First-principles data

## potassium tantalum oxide (KTaO<sub>3</sub>) (Pm-3m, No. 221), cubic perovskite, [100] uniaxial-stress tensile loading, transverse and shear stresses relaxed
r2SCAN meta-GGA results
remark: not checked against measurements; in r2SCAN an instability sets in before the peak
engineering tensile strain at peak stress: 22.5 %

## ordered In<sub>0.25</sub>Al<sub>0.75</sub>P (P-43m, No. 215), Au interstitial (Au<sub>i</sub>), alloy with an ordered atomic arrangement
HSE06 hybrid DFT results
closest gold–phosphorus distance, charge state +1: 2.30 Å
closest gold–phosphorus distance, charge state 0: 2.30 Å
closest gold–phosphorus distance, charge state -1: 2.31 Å

## gallium zinc oxide (amorphous, 1 Ga per 2 Zn), Ga atom (bonded to 4 O; to 5 O without the defect; 3.56 Å from the defect) at an O vacancy (charge +2; the missing O was bonded to 1 Ga and 2 Zn; nearest metals Zn at 1.8 Å, Ga at 1.9 Å, Zn at 2.2 Å, Ga at 3.1 Å and Zn at 3.4 Å)
HSE06 on r²SCAN geometries results
remark: such values missed their lab check; a learned potential made the glass; includes a lasting rearrangement of the glass
⁷¹Ga quadrupole coupling constant (C_Q): -13.5 MHz

## niobium silicide (NbSi<sub>2</sub>) (P6<sub>2</sub>22, No. 180), suspended (10-10)-oriented film, 1.62 nm in thickness,, 23-layer slab, Si-terminated on both sides, outermost Si–Si interlayer spacing 0.66 Å before relaxation, transport along [1-210] at 300 K
RPBE on rescaled r²SCAN geometries results
remark: not checked against measurements
Sharvin conductance per unit width: 4.88 G₀/nm
ballistic conductance normalised to cross-sectional area: 0.232 ×10¹⁵ S/m²
ballistic conductance per area normalized to the bulk value: 0.655
conductivity ratio σ/σ<sub>bulk</sub> assuming equal, constant relaxation times: 0.389